Computed values

crystal, space group, method, volume [Å³ per atom]
Ba4SnTeS4, P1, r2SCAN+rVV10, 33.9